First-principles data

Q: What does transition-state theory on HSE06-D3(BJ)//r2SCAN+rVV10 give for the reaction O-[C4H12NSi]* + Hf(MeCp)2Me(OMe) → O-Hf(MeCp)2(OMe)* + [C4H12NSi]Me (Hf(MeCp)2Me(OMe) = methoxo(methyl)bis(methylcyclopentadienyl)hafnium) at a full inhibitor layer of bis(dimethylamino)dimethylsilane (bound by SiMe2(NMe2)2 + H* → SiC4H12N* + C2H7N; 1.7 per nm²) on a-HfO2 slab with 6.7 surface OH per nm² (A = 1.19 nm², P = 10 Pa) (remark: not checked against measurements; from a constrained structure, not a true saddle; one patch of a glass that a learned potential made; other bonds change too; the final products' energy is unknown; with estimated vibrations)?
A: The lg(r_net / s⁻¹) per site, competing pathways excluded, T = 150 °C is -43.3, the lg(r_net / s⁻¹) per site, competing pathways excluded, T = 250 °C is -35.8 and the lg(r_net / s⁻¹) per site, competing pathways excluded, T = 350 °C is -30.7.

Task: estimate the transition-state theory on HSE06-D3(BJ)//r2SCAN+rVV10 result for the reaction [C5H13O2Si]* + Ru(tmm)(CO)3 → [C5H13O2Si]Ru(tmm)(CO)2* + CO (Ru(tmm)(CO)3 = tricarbonyl(trimethylenemethane)ruthenium) at a full inhibitor layer of trimethoxy(propyl)silane (bound by Si(nPr)(OMe)3 + H* → SiC5H13O2* + CH4O; 2.0 per nm²), less one molecule per cell, on amorphous WO3 with 4.1 OH/nm² (model of the native oxide on W) (A = 1.46 nm², P = 10 Pa) (remark: not checked against measurements; an unconfirmed saddle; one patch of a glass that a learned potential made; with estimated vibrations).
Answer: lg(r_net / s⁻¹) per site, competing pathways excluded, T = 150 °C -15.0, lg(r_net / s⁻¹) per site, competing pathways excluded, T = 250 °C -12.3 and lg(r_net / s⁻¹) per site, competing pathways excluded, T = 350 °C -10.5

Q: What does transition-state theory on rev-vdW-DF2//r2SCAN+rVV10 give for the reaction RuCpEt(CO)2 → Ru(C5H5)Et(CO)* + CO* (RuCpEt(CO)2 = dicarbonyl(cyclopentadienyl)(ethyl)ruthenium) on bare C54-phase TiSi2(001) (A = 1.57 nm², P = 10 Pa) (remark: this method missed its lab check on sticking probabilities; a higher saddle may lie on the way; includes a rearrangement of the surface; other bonds change too; the adsorbed molecule has a nearly broken bond; the product can fall back, so it assumes a further step that takes 1 s; the slab has a lower form)?
A: The lg(r_net / s⁻¹) per site, competing pathways excluded, T = 150 °C is 0.3, the lg(r_net / s⁻¹) per site, competing pathways excluded, T = 250 °C is 0.2, the lg(r_net / s⁻¹) per site, competing pathways excluded, T = 350 °C is 0.2 and the lg(r_net / s⁻¹) per site, competing pathways excluded, T = 450 °C is -0.4.

Task: estimate the transition-state theory on optB88-vdW//r2SCAN+rVV10 result for the reaction C5H13O2Si* + H* → C3H8 + C2H6O2Si* at a full inhibitor layer of trimethoxy(propyl)silane (bound by Si(nPr)(OMe)3 + H* → SiC5H13O2* + CH4O; 1.8 per nm²) on TiN(111), with a full layer of O in the places of the next N, and H on one O in three (1.62 nm² cell) (remark: r2SCAN+rVV10 missed its lab check on layers' densities and losses; a higher saddle may lie on the way).
Answer: lg(r_net / s⁻¹) per site, competing pathways excluded, T = 150 °C -8.1, lg(r_net / s⁻¹) per site, competing pathways excluded, T = 250 °C -4.0, lg(r_net / s⁻¹) per site, competing pathways excluded, T = 350 °C -1.2 and lg(r_net / s⁻¹) per site, competing pathways excluded, T = 450 °C 0.8

Q: What does transition-state theory on r2SCAN+rVV10 give for the reaction N-H* + Ru(tmm)(CO)3 → N-Ru(CO)3(tmm·H)* (Ru(tmm)(CO)3 = tricarbonyl(trimethylenemethane)ruthenium) at a full inhibitor layer of CF3COOH (bound by CF3COOH + NH2* → C2O2F3* + NH3; 3.4 per nm²), less one molecule per cell, on amorphous Si3N4 with 4.3×10¹⁴ cm⁻² NH2 and 4.3×10¹⁴ cm⁻² NH (A = 1.16 nm², P = 10 Pa) (remark: not checked against measurements; from a constrained structure, not a true saddle; its edge-sharing tetrahedra may be unusually reactive; one patch of a glass that a learned potential made; the product can fall back, so it assumes a further step that takes 1 s; the slab has a lower form; the true top may be higher; with estimated vibrations)?
A: The lg(r_net / s⁻¹) per site, competing pathways excluded, T = 150 °C is -13.3, the lg(r_net / s⁻¹) per site, competing pathways excluded, T = 250 °C is -13.4 and the lg(r_net / s⁻¹) per site, competing pathways excluded, T = 350 °C is -13.4.

Q: What does transition-state theory on r2SCAN+rVV10 give for the reaction [C4H9S]* + Ru(tmm)(CO)3 → [C4H9S]Ru(tmm)(CO)2* + CO (Ru(tmm)(CO)3 = tricarbonyl(trimethylenemethane)ruthenium) at a full inhibitor layer of butanethiol (bound by BuSH + OH* → C4H9S* + H2O; 3.8 per nm²) on disordered RuO2 layer on Ru(0001), with 3.8 OH per nm² (a model of ruthenium's native oxide) (1.57 nm² cell, gas at 10 Pa) (remark: not checked against measurements; one patch of a glass that a learned potential made; with estimated vibrations)?
A: The lg(r_net / s⁻¹) per site, competing pathways excluded, T = 150 °C is -17.6, the lg(r_net / s⁻¹) per site, competing pathways excluded, T = 250 °C is -14.4 and the lg(r_net / s⁻¹) per site, competing pathways excluded, T = 350 °C is -12.3.

Task: estimate the transition-state theory on r2SCAN+rVV10 result for the reaction HfCp(NMe2)3 → C11H22HfN3* + H* (by C-H scission; HfCp(NMe2)3 = (cyclopentadienyl)tris(dimethylamido)hafnium) at a full inhibitor layer of butanal (bound by butanal → C4H7O* + ½ H2; 3.8 per nm²), less one molecule per cell, on bare Ru(0001) (1.57 nm² cell, gas at 10 Pa) (remark: not checked against measurements; assumes that the H is carried off; with estimated vibrations).
Answer: lg(r_net / s⁻¹) per site, competing pathways excluded, T = 150 °C 0.8, lg(r_net / s⁻¹) per site, competing pathways excluded, T = 250 °C -0.7 and lg(r_net / s⁻¹) per site, competing pathways excluded, T = 350 °C -1.7

Q: What does transition-state theory on optB88-vdW//r2SCAN+rVV10 give for the reaction [C6H5N]H* + Hf(NMe2)4 → [C6H5N]Hf(NMe2)3* + HNMe2 (Hf(NMe2)4 = tetrakis(dimethylamido)hafnium) at a full inhibitor layer of aniline (bound by aniline + OH* → C6H6N* + H2O; 2.3 per nm²), less one molecule per cell, on hydroxylated monoclinic ZrO2(-111), with 4.5 bridging OH per nm² (1.33 nm² cell, gas at 10 Pa) (remark: not checked against measurements; from a constrained structure, not a true saddle; the top may be a constrained point on the way into the layer; with estimated vibrations)?
A: The lg(r_net / s⁻¹) per site, competing pathways excluded, T = 150 °C is 3.3, the lg(r_net / s⁻¹) per site, competing pathways excluded, T = 250 °C is 1.3 and the lg(r_net / s⁻¹) per site, competing pathways excluded, T = 350 °C is -0.2.

Task: estimate the transition-state theory on optB88-vdW//r2SCAN+rVV10 result for the reaction Ru(EtCp)2 → C14H17Ru* + H* (by C-H scission; Ru(EtCp)2 = bis(ethylcyclopentadienyl)ruthenium) at a full inhibitor layer of HCOOH (bound by HCOOH → CHO2* + ½ H2; 6.7 per nm²) on clean Cu(111) surface (A = 1.48 nm², P = 10 Pa) (remark: not checked against measurements; an unconfirmed saddle; assumes that the H is carried off; the inhibitors move aside, over an unknown barrier; with estimated vibrations).
Answer: lg(r_net / s⁻¹) per site, competing pathways excluded, T = 150 °C -18.9, lg(r_net / s⁻¹) per site, competing pathways excluded, T = 250 °C -15.4 and lg(r_net / s⁻¹) per site, competing pathways excluded, T = 350 °C -13.0

Q: What does transition-state theory on r2SCAN+rVV10 give for the reaction MoCp2H2 → C10H11Mo* + H* (by C-H scission; MoCp2H2 = bis(cyclopentadienyl)dihydridomolybdenum) at a full inhibitor layer of bis(dimethylamino)dimethylsilane (bound by SiMe2(NMe2)2 → SiC4H12N* + C2H6N*; 1.3 per nm²) on clean W(110) surface (A = 1.48 nm², P = 10 Pa) (remark: not checked against measurements; an unconfirmed saddle; assumes that the H is carried off; other bonds change too; the inhibitors move aside, over an unknown barrier; the top may be a constrained point on the way into the layer; with estimated vibrations)?
A: The lg(r_net / s⁻¹) per site, competing pathways excluded, T = 150 °C is -2.5, the lg(r_net / s⁻¹) per site, competing pathways excluded, T = 250 °C is -2.2 and the lg(r_net / s⁻¹) per site, competing pathways excluded, T = 350 °C is -2.0.

Q: What does transition-state theory on optB88-vdW//r2SCAN+rVV10 give for the reaction BuSH → SBu* + H* (by S-H scission, opening one of the surface's Si-O bonds; BuSH = butanethiol) on SiO2(101) (α-cristobalite, 4.9 surface Cl/nm²) (A = 1.63 nm², P = 10 Pa) (remark: r2SCAN+rVV10 missed its lab check on sticking probabilities; a lower path may exist; the product can fall back, so it assumes a further step that takes 1 s; with estimated vibrations)?
A: The lg(r_net / s⁻¹) per site, competing pathways excluded, T = 150 °C is -25.4, the lg(r_net / s⁻¹) per site, competing pathways excluded, T = 250 °C is -23.3, the lg(r_net / s⁻¹) per site, competing pathways excluded, T = 350 °C is -21.8 and the lg(r_net / s⁻¹) per site, competing pathways excluded, T = 450 °C is -20.8.

Task: estimate the transition-state theory on r2SCAN+rVV10 result for the reaction MoCl5 → MoCl4* + Cl* at a full inhibitor layer of benzenethiol (bound by PhSH + OH* → C6H5S* + H2O; 2.7 per nm²), less one molecule per cell, on a-Al2O3 slab with 7.2 surface OH per nm² (A = 1.11 nm², P = 10 Pa) (remark: not checked against measurements; one patch of a glass that a learned potential made; the product can fall back, so it assumes a further step that takes 1 s; the slab has a lower form; with estimated vibrations).
Answer: lg(r_net / s⁻¹) per site, competing pathways excluded, T = 250 °C -3.4, lg(r_net / s⁻¹) per site, competing pathways excluded, T = 400 °C -5.5 and lg(r_net / s⁻¹) per site, competing pathways excluded, T = 550 °C -7.0

Q: What does transition-state theory on rev-vdW-DF2//r2SCAN+rVV10 give for the reaction C6H13* + H2 → C6H14 + H* at a full inhibitor layer of hexanethiol (bound by HexSH → C6H13* + S* + ½ H2; 2.6 per nm²) on clean Mo(110) surface (A = 1.54 nm², P = 10 Pa) (remark: r2SCAN+rVV10 missed its lab check on layers' densities and losses; the loss may only thin the layer)?
A: The lg(r_net / s⁻¹) per site, competing pathways excluded, T = 150 °C is 0.3, the lg(r_net / s⁻¹) per site, competing pathways excluded, T = 250 °C is 0.9, the lg(r_net / s⁻¹) per site, competing pathways excluded, T = 350 °C is 1.2 and the lg(r_net / s⁻¹) per site, competing pathways excluded, T = 450 °C is 1.5.

Task: estimate the transition-state theory on ωB97M-V//r2SCAN+rVV10 result for the reaction O-H* + HfCp2Cl2 → O-Hf(C5H5)Cl2* + CpH (HfCp2Cl2 = dichlorobis(cyclopentadienyl)hafnium) on a-Ta2O5 slab with 4.7 surface OH per nm² (A = 1.27 nm², P = 10 Pa) (remark: r2SCAN+rVV10 missed its lab check on sticking probabilities; one patch of a glass that a learned potential made; the slab has a lower form; with estimated vibrations).
Answer: lg(r_net / s⁻¹) per site, competing pathways excluded, T = 150 °C -4.7, lg(r_net / s⁻¹) per site, competing pathways excluded, T = 250 °C -1.8, lg(r_net / s⁻¹) per site, competing pathways excluded, T = 350 °C -1.6 and lg(r_net / s⁻¹) per site, competing pathways excluded, T = 450 °C -1.7

Q: What does transition-state theory on rev-vdW-DF2//r2SCAN+rVV10 give for the reaction MoOF4 → MoOF3* + F* on clean Co(0001) surface (A = 0.84 nm², P = 10 Pa) (remark: this method missed its lab check on sticking probabilities; no saddle was found; the adsorbed molecule has a nearly broken bond; the product can fall back, so it assumes a further step that takes 1 s)?
A: The lg(r_net / s⁻¹) per site, competing pathways excluded, T = 150 °C is 4.0, the lg(r_net / s⁻¹) per site, competing pathways excluded, T = 250 °C is 1.0, the lg(r_net / s⁻¹) per site, competing pathways excluded, T = 350 °C is -1.3 and the lg(r_net / s⁻¹) per site, competing pathways excluded, T = 450 °C is -2.9.

Q: What does transition-state theory on optB88-vdW//r2SCAN+rVV10 give for the reaction aniline → C6H6N* + H* (by C-H scission, on the surface's metal atoms) on bare tetragonal W2N(001), of the β-Mo2N type (1.46 nm² cell, gas at 10 Pa) (remark: r2SCAN+rVV10 missed its lab check on sticking probabilities; assumes that the H is carried off; its electronic state is in doubt; the slab has a lower form)?
A: The lg(r_net / s⁻¹) per site, competing pathways excluded, T = 150 °C is 4.4, the lg(r_net / s⁻¹) per site, competing pathways excluded, T = 250 °C is 4.4, the lg(r_net / s⁻¹) per site, competing pathways excluded, T = 350 °C is 4.3 and the lg(r_net / s⁻¹) per site, competing pathways excluded, T = 450 °C is 4.3.